Calculated properties

Within DFT (r2SCAN), AlGe2Sb (space group No. 122) is found to have a density of 4.619 g/cm³, a mean distance to the nearest neighbour of 2.540 Å, a lattice constant a of 5.942 Å, a lattice constant c of 11.97 Å and a mean distance from the Al site to its 4 nearest neighbours of 2.498 Å.
Within DFT (PBEsol), intermetallic YbNi4Zn (space group No. 216) is found to have a density of 10.12 g/cm³ and a mean distance to the nearest neighbour of 2.520 Å.
Within r²SCAN+D3(BJ), Sn2TiSe6 (tin titanium selenide) (space group No. 12) is found to have a density of 5.525 g/cm³, a mean distance to the nearest neighbour of 2.633 Å, a lattice constant a of 16.58 Å, a lattice constant b of 3.736 Å, a lattice constant c of 7.584 Å and a β of the conventional cell of 103.8 °.
Within DFT (r2SCAN), BaPdBiO6 (barium palladium bismuth oxide) (space group No. 149) is found to have a density of 6.220 g/cm³, a mean distance to the nearest neighbour of 2.068 Å, a lattice constant a of 5.402 Å, a lattice constant c of 5.797 Å and a mean distance from the Bi site to its 6 nearest neighbours of 2.116 Å.
Within DFT (r2SCAN), CsNaLiF3 (cesium sodium lithium fluoride) (space group No. 107) is found to have a density of 3.971 g/cm³, a mean distance to the nearest neighbour of 2.188 Å, a mean distance from Na to its 5 nearest neighbours of 2.210 Å and a mean distance from Li to its 5 nearest neighbours of 2.080 Å.
Within DFT (r2SCAN), Ta2V4N3 (tantalum vanadium nitride) (space group No. 12) is found to have a density of 9.850 g/cm³, a mean distance to the nearest neighbour of 2.022 Å, a lattice constant a of 5.046 Å, a lattice constant b of 8.666 Å, a lattice constant c of 4.689 Å and a β of the conventional cell of 92.29 °.
Y2MgSiN4 (space group No. 121) was studied in DFT (r2SCAN), where its density equals 4.143 g/cm³, its mean distance to the nearest neighbour equals 1.954 Å, its lattice constant a equals 5.004 Å, its lattice constant c equals 9.164 Å and its mean distance from the Y site to its 4 nearest neighbours equals 2.234 Å.
Within DFT (r2SCAN), BaSiCl4F2 (space group No. 139) is found to have a density of 2.418 g/cm³, a mean distance to the nearest neighbour of 2.063 Å, a lattice constant a of 7.453 Å, a lattice constant c of 8.535 Å, a mean distance from F to its nearest neighbour of 1.664 Å and a mean distance from Cl to its nearest neighbour of 2.227 Å.
Li4Sn2Se3STe2 (space group P1) was studied in DFT (PBEsol), where its density equals 4.111 g/cm³, its mean distance to the nearest neighbour equals 2.503 Å, its lattice constant a equals 6.994 Å, its lattice constant b equals 7.225 Å and its lattice constant c equals 7.250 Å.
Within DFT (r2SCAN), intermetallic BaNi3Li2 (space group No. 191) is found to have a density of 5.792 g/cm³, a mean distance to the nearest neighbour of 2.600 Å, a lattice constant a of 5.152 Å, a lattice constant c of 4.082 Å and a mean distance from the Li site to its 6 nearest neighbours of 2.525 Å.
Within DFT (r2SCAN), AgScS2 (silver scandium sulfide) (space group No. 156) is found to have a density of 4.309 g/cm³, a mean distance to the nearest neighbour of 2.510 Å, a lattice constant a of 3.784 Å, a lattice constant c of 6.743 Å and a mean distance from the Sc site to its 6 nearest neighbours of 2.598 Å.
Experiment gives CdTe (zincblende, F-43m) a density of 5.854 g/cm³. cadmium telluride (space group No. 160) was studied in DFT (PBEsol), where its density equals 5.832 g/cm³, its mean distance to the nearest neighbour equals 2.809 Å, its lattice constant a equals 4.588 Å, its lattice constant c equals 67.47 Å and its mean distance from the Te site to its 4 nearest neighbours equals 2.810 Å.
Within DFT (r2SCAN), Sn2Si (tin silicide) (space group No. 12) is found to have a density of 4.986 g/cm³, a mean distance to the nearest neighbour of 2.565 Å and a mean distance from Sn to its 4 nearest neighbours of 2.754 Å.
Rb2NaInCl4 (rubidium sodium indium chloride) (space group No. 10) was studied in DFT (r2SCAN), where its density equals 2.947 g/cm³, its mean distance to the nearest neighbour equals 3.062 Å, its lattice constant a equals 7.668 Å, its lattice constant b equals 4.468 Å, its lattice constant c equals 7.845 Å and its β of the conventional cell equals 109.2 °.
Nb3Se2 (niobium selenide) (space group No. 166) was studied in DFT (PBEsol), where its density equals 8.006 g/cm³, its mean distance to the nearest neighbour equals 2.661 Å, its lattice constant a equals 3.299 Å, its lattice constant c equals 28.83 Å and its mean distance from the Nb site to its 6 nearest neighbours equals 2.702 Å.
SrCd3C4N8 (space group R-3m) was studied in DFT (r2SCAN), where its density equals 4.296 g/cm³, its mean distance to the nearest neighbour equals 1.530 Å, its lattice constant a equals 7.300 Å, its lattice constant c equals 14.70 Å, its mean distance from Cd to its 6 nearest neighbours equals 2.400 Å and its mean distance from Sr to its 6 nearest neighbours equals 2.557 Å.
intermetallic Ta4ZnPd5 (space group No. 65) was studied in DFT (r2SCAN), where its density equals 13.87 g/cm³, its mean distance to the nearest neighbour equals 2.786 Å, its lattice constant a equals 3.987 Å, its lattice constant b equals 19.89 Å, its lattice constant c equals 3.991 Å and its mean distance from the Zn site to its 12 nearest neighbours equals 2.829 Å.
Experiment gives GeTeSe (α) a density of 5.6 g/cm³. Within DFT (PBEsol), GeTeSe (space group No. 156) is found to have a density of 6.545 g/cm³, a mean distance to the nearest neighbour of 2.753 Å, a mean distance from Te to its 6 nearest neighbours of 2.963 Å and a mean distance from Se to its 6 nearest neighbours of 2.915 Å.
Within DFT (r2SCAN), LaNiPdAs2 (lanthanum nickel palladium arsenide) (space group No. 22) is found to have a density of 8.158 g/cm³, a mean distance to the nearest neighbour of 2.630 Å, a mean distance from Ni to its 4 nearest neighbours of 2.469 Å and a mean distance from Pd to its 4 nearest neighbours of 2.469 Å.
Within DFT (r2SCAN), intermetallic ScRhCu4 (space group No. 216) is found to have a density of 8.435 g/cm³, a mean distance to the nearest neighbour of 2.542 Å, a lattice constant a of 6.816 Å and a mean distance from the Sc site to its 16 nearest neighbours of 2.858 Å.
Within r²SCAN+D3(BJ), Pt3SnS4Se2Te2 (space group No. 8) is found to have a density of 7.678 g/cm³, a mean distance to the nearest neighbour of 2.491 Å, a lattice constant a of 11.17 Å, a lattice constant b of 7.483 Å, a lattice constant c of 8.494 Å and a β of the conventional cell of 130.6 °.
NaO3At (space group No. 161) was studied in hybrid DFT (HSE06), where its density equals 6.119 g/cm³, its mean distance to the nearest neighbour equals 2.037 Å, its lattice constant a equals 5.779 Å, its lattice constant c equals 15.81 Å and its mean distance from Na to its 12 nearest neighbours equals 3.012 Å.
intermetallic Nb2VWAl2 (space group No. 12) was studied in DFT (r2SCAN), where its density equals 8.195 g/cm³, its mean distance to the nearest neighbour equals 2.683 Å, its mean distance from V to its 6 nearest neighbours equals 2.549 Å and its mean distance from W to its 6 nearest neighbours equals 2.572 Å.
Within DFT (r2SCAN), InHg2AgTe2Se2 (space group No. 42) is found to have a density of 6.783 g/cm³, a mean distance to the nearest neighbour of 2.696 Å, a lattice constant a of 9.000 Å, a lattice constant b of 9.009 Å, a lattice constant c of 12.52 Å and a mean distance from Se to its 4 nearest neighbours of 2.684 Å.